Calculated properties

With PBE0, we obtain for In_Hf in hafnia (Pca21, orthorhombic) an E(−/0) - E_VBM of 0.99 eV.